With r²SCAN, we obtain for a Zn atom (bonded to 4 O; 3.10 Å from the defect) at interstitial H (charge -1; as H on metal; nearest metals Zn at 1.6 Å, In at 1.9 Å, Zn at 2.7 Å, Zn at 3.0 Å and Zn at 3.1 Å) in amorphous In-Zn oxide (In:Zn = 1:3) (remark: not checked against measurements; a learned potential made the glass; usually not the lowest form at this charge; without the cell's charged background, about 0.2 eV higher per unit of positive charge; with the core hole its sign may differ) a ΔEB(Zn 1s, initial state) with respect to the pristine-film Zn average of -0.13 eV and an initial-state Zn 1s core-level binding energy shift relative to the same atom in the defect-free structure of -0.14 eV.